First-principles data

An O atom (neighbours Zn at 1.98 Å (which has 4 O), Ga at 2.00 Å (3 O), Zn at 2.06 Å (4 O), Zn at 2.31 Å (4 O); 4.35 Å from the defect) at an O vacancy holding one H (charge 0; as H on metal; the missing O was bonded to 1 Ga and 3 Zn; nearest metals Zn at 1.7 Å, Zn at 1.9 Å, Zn at 2.3 Å, Ga at 2.7 Å and Zn at 3.3 Å) in amorphous Ga-Zn oxide (Ga:Zn = 1:2) was studied in r²SCAN (remark: not checked against measurements; a learned potential made the glass; this form is never the stable one in HSE06), where its ¹⁷O isotropic hyperfine coupling constant equals -146 MHz, its oxygen-17 principal hyperfine parameter A of smallest magnitude equals -128 MHz, its intermediate-magnitude principal value of the ¹⁷O hyperfine tensor equals -129 MHz and its ¹⁷O hyperfine tensor eigenvalue of greatest magnitude equals -181 MHz.
The reaction [C4H11O3P]* + Ru(dmbd)(CO)3 → [C4H11O3P]Ru(dmbd)(CO)2* + CO (Ru(dmbd)(CO)3 = tricarbonyl(2,3-dimethylbutadiene)ruthenium) at a full inhibitor layer of butylphosphonic acid (bound by BuPO3H2 → PC4H10O3* + ½ H2; 5.7 per nm²), less one molecule per cell, on clean Ru(0001) (1.57 nm² cell) was studied in r2SCAN+rVV10 (remark: a spectator ligand has slipped on or left its metal; the reference layer relaxed to a lower form), where its d(Ru–O) of the reacting pair at the TS equals 2.35 Å and its d(Ru–C) of the reacting pair at the TS equals 2.91 Å.
Within r2SCAN with a full core hole, an O atom (neighbours Ga at 1.89 Å (which has 4 O), Ga at 1.90 Å (4 O), In at 2.28 Å (6 O)) in amorphous InGaZnO4 (defect-free, quenched sample 5, 1 eV broadening, energy scale calibrated to ZnO's measured peak) (remark: not checked against measurements; a learned potential made the glass) is found to have an oxygen K-edge photoabsorption cross section at peak 1 of 3 of 1.19 Mb, an O K-edge XAS peak cross-section (peak 2 of 3) of 1.08 Mb and a photoabsorption cross-section σ at the 3rd of 3 O K-edge peaks of 0.35 Mb.
the gas-phase dissociative electron attachment e⁻ + GeMe3(SiCl3) → GeMe3⁻ + SiCl3 was studied in r2SCAN-D4//ωB97X-D3(BJ) (remark: not checked against measurements), where its thermodynamic threshold energy at 0 K equals 1.99 eV.
Within ωB97X-D3(BJ), gaseous Hf(GeH3)Cl3 (name: trichloro(germyl)hafnium) is found to have an interatomic distance d(Hf-Ge) of 2.701 Å, a center-to-ligand Hf-Cl separation of 2.313 Å, a Cl-Hf-Cl bond angle of 114 deg and a bond angle ∠(Cl–Hf–Ge) of 104 deg.
The initial uptake of tricarbonyl(trimethylenemethane)ruthenium after the inhibitor benzenethiol (100 Pa; a layer with a one-molecule gap in each cell wherever it stays) on bare Ru(0001) versus amorphous SiO2 with 4.1 OH per nm² (precursor at 10 Pa) was studied in transition-state theory on r2SCAN+rVV10 (no better than guessing on published processes) (remark: this method missed its lab check on sticking probabilities; first steps on ideal surfaces, not a film's selectivity; one patch of a glass that a learned potential made; the reference surface relaxed to a lower form; the slab has a lower form; this approach missed its lab check on selectivity; uptake on Ru(0001) may be too high), where its log10 uptake rate on Ru(0001) minus log10 uptake rate on SiO2 at 150 °C equals 7.6.
Within HSE06 + one-dimensional multiphonon theory, vanadium (V, which isn't a vacancy) on Si's site in β-Si3N4 (P63/m) (net spin 2 μB at charge -1 and 3 μB at charge -2) (remark: other routes probably dominate; such values missed their lab check badly, and real capture can be far faster) is found to have a direct non-radiative multiphonon capture cross-section for electrons at 300 K, defect initially in charge state -1 of 7.5e-21 cm², a direct non-radiative multiphonon capture cross-section for electrons at 150 K, defect initially in charge state -1 of 1.2e-21 cm², a direct non-radiative multiphonon capture cross-section for electrons at 450 K, defect initially in charge state -1 of 1.6e-20 cm², a nonradiative electron capture coefficient at 300 K, direct multiphonon emission, for a center initially in charge state -1 of 1e-13 cm³/s and an activation energy of the electron capture cross-section near 300 K, charge state -1 of 0.06 eV.
The P_C–P_Si complex in 4H-silicon carbide (P63mc) (4H polytype, charge 0, on the C site with 4 Si at 1.88 to 1.90 Å and the Si site with 4 C at 1.88 to 1.89 Å, atom: C with 1 P at 1.81 Å and 3 Si at 1.89 to 1.90 Å, 1.8 Å from the defect) was studied in r²SCAN, where its net Bader charge on C in the ground state equals -2.51 e and its shift in the QTAIM atomic charge of C from its value in the defect-free crystal equals 0.22 e.
Within r²SCAN, Pca2₁ Hf0.5Zr0.5O2 with 6.25% Ce on the cation sites ((111) film at -2% biaxial strain, one quasi-random Hf15Zr15Ce2O64 cell, lowest unconstrained path found for polarization reversal in 32 formula units) (remark: not checked against measurements) is found to have an energy barrier to polarisation reversal, ΔE_b of 22.5 meV per formula unit.
Within r²SCAN, a vacancy of C in rock-salt TiC (Fm-3m) (remark: not checked against measurements) is found to have a triply degenerate eigenvalue of the elastic dipole tensor (> 0 for dilatation of the crystal) of 1.1 eV.
YHg (Pm-3m) (r2SCAN structure) was studied in LAK, where its ballistic conductance per unit area across the (001) plane equals 0.534 ×10¹⁵ S/m², its ballistic conductance per unit area across the (110) plane equals 0.612 ×10¹⁵ S/m² and its ballistic conductance per unit area across the (111) plane equals 0.637 ×10¹⁵ S/m².
A B_O center in trigonal yttrium oxyfluoride was studied in DD-RSH-CAM (remark: this charge state isn't settled), where its distance between B and its nearest neighbor O in the +5 charge state equals 1.35 Å, its off-center displacement of B (charge state +5) equals 1.05 Å, its distance between B and its nearest neighbor O in the +3 charge state equals 1.37 Å, its off-center displacement of B (charge state +3) equals 1.14 Å, its distance between B and its nearest neighbor O in the +1 charge state equals 1.44 Å and its off-center displacement of B (charge state +1) equals 0.65 Å.
Within harmonic transition-state theory on r2SCAN+rVV10//rev-vdW-DF2, the reaction CCCO* → C2* + CO* on Rh(211) (remark: the same calculation in rev-vdW-DF2 missed its lab check on barriers; the slab's lower magnetic state isn't used) is found to have a log10(k_1/s⁻¹), forward step, T = 200 °C of 8.5, a log10(k_1/s⁻¹), forward step, T = 300 °C of 9.4, a log10(k_1/s⁻¹), forward step, T = 400 °C of 10.0 and a log10 of the reverse rate constant in s⁻¹ at 300 °C, per site at unit coverages of 0.7.
the gas-phase reaction CH3NC(CH3)NCH2 → CH3CNCH3 + CH2N was studied in optB88-vdW//PBE0-D3(BJ) (remark: not checked against measurements), where its ΔH_rxn at 298 K equals 296.9 kJ/mol.
A Zn atom (neighbours O at 1.91, 2.01 and 2.05 Å; H at 1.64 Å; nearest metal Ga at 3.00 Å; 1.64 Å from the defect) at an O vacancy holding one H (charge -1; as H on metal; the missing O was bonded to 1 In, 1 Ga and 1 Zn; nearest metals Zn at 1.5 Å, Ga at 1.6 Å, In at 2.4 Å, Ga at 3.1 Å and Zn at 3.3 Å) in a-InGaZnO (In:Ga:Zn = 1:3:2) was studied in r2SCAN ΔSCF (remark: not checked against measurements; a learned potential made the glass; the structure isn't a minimum in HSE06; metals trap two of the electrons, and in HSE06 such forms are almost never as stable as charge +1; without the cell's charged background, about 0.2 eV higher per unit of positive charge), where its Zn 2p binding energy relative to the average for zinc in the defect-free film equals -0.29 eV.
Within r²SCAN, an O atom (bonded to 3 In and 1 Zn; 3.46 Å from the defect) at an O vacancy holding two H (charge +2; as one H on metal and a hydroxyl; the missing O was bonded to 4 In and 1 Zn; nearest metals Zn at 2.0 Å, In at 2.3 Å, In at 2.6 Å, In at 2.7 Å and In at 2.8 Å) in amorphous In-Zn-O with In:Zn = 5:1 (remark: not checked against measurements; a learned potential made the glass; without the cell's charged background, about 0.2 eV higher per unit of positive charge; with the core hole its sign may differ) is found to have an initial-state O 1s binding energy relative to the average for oxygen in the defect-free film of 0.07 eV and an initial-state ΔBE(O 1s) vs. the same atom without the defect of 0.19 eV.
wurtzite AlP, 180° domain wall, (21-30) wall plane (an IDB* with a kink every 2½ cells, whose step moves those kinks, at +3% biaxial strain across the polar axis) was studied in r2SCAN+rVV10, where its average length of the bonds formed by Al within a ferroelectric domain equals 2.406 Å, its mean bond distance around Al atoms at the domain wall equals 2.402 Å and its average Al bond length at the saddle point of domain-wall motion equals 2.398 Å.
polar orthorhombic Hf0.5Zr0.5O2 (space group 29) with cation-site La at 6.25% and compensating O vacancies on 1.56% of the O sublattice ((001) film at -2% biaxial strain, one quasi-random Hf15Zr15La2O63 cell, uniform polarization reversal through the tetragonal structure) was studied in PBEsol (remark: the same calculation in r2SCAN+rVV10 missed its lab check; the tetragonal structure is distorted; real films switch at far lower fields), where its intrinsic coercive field from the maximum slope of the switching path, forward equals 16.8 MV/cm and its homogeneous-switching coercive field from the path's steepest slope, backward equals 9.8 MV/cm.
gaseous SiMe3(NC4H8) (name: trimethyl(pyrrolidino)silane) was studied in ωB97M-V without VV10//ωB97X-D3(BJ) (remark: not checked against measurements), where its α_iso (static, electronic) equals 17.4 Å³.
A Zn atom (bonded to 4 O; 2.97 Å from the defect) at interstitial H (charge -1; as H on metal; nearest metals Zn at 1.6 Å, Zn at 1.7 Å, Zn at 2.7 Å, Zn at 3.0 Å and Zn at 3.0 Å) in a-InGaZnO (In:Ga:Zn = 1:3:6) was studied in r²SCAN (remark: such values missed their lab check; a learned potential made the glass; usually not the lowest form at this charge), where its ⁶⁷Zn NMR quadrupolar coupling parameter C_Q equals 33.1 MHz and its electric field gradient asymmetry parameter equals 0.35.
cyclo[CH2CH2CH2CH2CH2]* on Si-terminated RhSi(011) (MnP structure, b < a < c) was studied in detailed balance with unit sticking on rev-vdW-DF2 (remark: this method missed its lab check on binding energies), where its log10 of the rate constant for desorption in s⁻¹ at 200 °C equals 11.1, its log10 of the rate constant for desorption in s⁻¹ at 300 °C equals 11.9 and its log10 of the rate constant for desorption in s⁻¹ at 400 °C equals 12.4.
The reaction Si-O + HF → Si-F + H-O of one molecule with one Si-O bond in ordinary-density a-SiO2 constructed with a bond-switching algorithm (at one 1.62 Å bond picked for a low transition state, with the attacked Si bonded to 4 O, and the leaving O to 2 Si at an angle of 122° to the bond) was studied in transition-state theory on r2SCAN+rVV10 (remark: not checked against measurements; the glass is a bond-switching model; the attacked bond doesn't fully break; no tunnelling or back reaction), where its log10 of the attempt frequency in s⁻¹ at 25 °C, including the zero-point energy factor equals 13.5, its log10 of the rate constant in s⁻¹ from the pre-reaction complex at 400 °C equals 8.0, its log10(r/s⁻¹) for the per-bond rate r at 400 °C and an equilibrium gas pressure of 1 bar equals 4.8, its log10 of the attempt frequency in s⁻¹ at 400 °C, including the zero-point energy factor equals 12.6, its log10 of the rate constant in s⁻¹ from the pre-reaction complex at 900 °C equals 9.7 and its log10(r/s⁻¹) for the per-bond rate r at 900 °C and an equilibrium gas pressure of 1 bar equals 5.2.
Within HSE06 on r2SCAN geometries, an In atom (bonded to 6 O; 3.41 Å from the defect) at interstitial H (charge +1; as a hydroxyl; nearest metals In at 2.6 Å, Ga at 2.6 Å, In at 2.8 Å, In at 3.1 Å and In at 3.1 Å) in a-InGaZnO (In:Ga:Zn = 3:2:1) (remark: such values missed their lab check, which had only other elements; a learned potential made the glass; includes a lasting rearrangement of the glass; the sign means little, as η is near 1) is found to have an indium-115 quadrupolar coupling C_Q of -170 MHz.
Within vdW-DF2, the XeF2/NiAl(110) adsorption system with a bare substrate (coverage 1.08 per nm², reacted: split into Xe (unbound) and 2 × F (on Al), 2 Xe-F bonds opened) is found to have a shortest F-Al bond length between adsorbate and surface of 1.89 Å.
Within r²SCAN, antisite–interstitial pair (Si_Mo + Mo_i) in Mo3Si (trimolybdenum silicide) (Pm-3n) (lowest such form found) is found to have a relaxation volume in a 128-site supercell of 20.6 Å³, a Bader charge of the Si antisite atom of -0.35 e and a Bader charge of the Mo interstitial of -0.20 e.
An O atom (neighbours In at 2.12 Å (which has 5 O), In at 2.16 Å (6 O), In at 2.25 Å (6 O), In at 2.37 Å (6 O)) in a-InGaZnO (In:Ga:Zn = 4:2:3) (defect-free, quenched sample 1, 1 eV broadening, energy scale calibrated to ZnO's measured peak) was studied in r2SCAN with half a core hole (remark: such values missed their lab check; a learned potential made the glass), where its X-ray absorption onset E_onset at the O K edge (0.25 Mb criterion) equals 531.27 eV, its centroid energy of the O K-edge absorption spectrum between 528 and 548 eV equals 538.40 eV, its position of the 1st of 2 absorption peaks at the O K edge equals 532.8 eV and its O K-edge XAS peak position (peak 2 of 2) equals 539.8 eV.
Within optB88-vdW on rev-vdW-DF2 geometries, an ordered monolayer of the phosphonic acid C18H39O3P (R-PO(OH)2 → RPO3* + H2, R = octadecyl) on clean Mo(110) (4.77 molecules per nm², 1 per cell) (remark: this kind of calculation missed its lab check; such changes were mostly too negative; noisy by about 0.05 eV) is found to have a ΔΦ of -1.26 eV.
Within DD-r2SCAN, a Si_Zr center in m-zirconia (net spin 1 μB at charge +1 and 0 μB at charge 0, in a metastable form at charge +1) (remark: such barriers missed their lab check, and real ones can be far lower) is found to have a classical e⁻ capture barrier (CCD curve crossing, q_initial = +1) of 1.61 eV.
The reaction [C4H9S]* + MoCl5 → Cl* + [C4H9S]MoCl4 at a full inhibitor layer of butanethiol (bound by BuSH + OH* → C4H9S* + H2O; 5.7 per nm²) on wurtzite CoO(0001) with 5.7 bridging OH per nm² (a model of cobalt's native oxide) (1.40 nm² cell, gas at 10 Pa) was studied in transition-state theory on HSE06-D3(BJ)//r2SCAN+rVV10 (remark: not checked against measurements; a higher saddle may lie on the way; from a constrained structure, not a true saddle; in the adsorbed product the ligand only bridges to the surface; its electronic state is in doubt; other bonds change too; with estimated vibrations), where its log10 of the rate constant of the reverse reaction in s⁻¹ at 400 °C equals 10.0.
tin atom replacing gallium in a free-standing GaTe monolayer was studied in r2SCAN+rVV10 (remark: such values missed their lab check), where its E(+1/0) - E_VBM equals 1.16 eV, its donor ionization energy (+1/0) equals 0.69 eV, its (+1/0) charge transition level relative to the vacuum level equals -4.38 eV, its acceptor ionization energy (0/-1) equals 1.64 eV, its E_CBM - E(0/-1) equals 0.21 eV and its (0/-1) charge transition level relative to the vacuum level equals -3.90 eV.
the RuAl(110)/Ti(0001) coincidence interface containing interstitial oxygen (most stable interstitial site, one solute atom per 1.26 nm², matched at 10:18 surface cells, rotated by 5.3°, Ti strained by -2.2% and -4.2%) was studied in r²SCAN (remark: not checked against measurements; an idealized interface, with no sites tried inside the Ti; a lower, rearranged form isn't counted), where its E_seg relative to a bulk RuAl interstitial site (negative = bound) equals -3.54 eV.
Within ωB97X-D3(BJ), gaseous GeMe(NH2)3⁺ (doublet, cation of: triamino(methyl)germane) is found to have an algebraically smallest sum of Hirshfeld atomic spin populations over one amido ligand of 0.00 and a max. Hirshfeld spin on one NH2 ligand of 0.50.